DFT results

monoclinic ZrO2 (P21/c), Cl on O's site, charge +2, spin 1/2, on the O site with 3 Zr at a mean 2.09 Å, about C1 symmetry, nucleus: Zr with 7 O at 2.05 to 2.31 Å, 2.15 Å from the atom with the most spin by HSE (remark: this charge is never the stable one) => ⁹¹Zr quadrupole coupling constant CQ -17.6 MHz, η_EFG 0.49, net unpaired spin inside the atomic Voronoi polyhedron -0.013 electrons, integrated s spin density inside the atomic PAW sphere -0.002 electrons, atomic p spin population ρp (PAW sphere) -0.001 electrons, d-orbital spin population in the atom's PAW sphere -0.010 electrons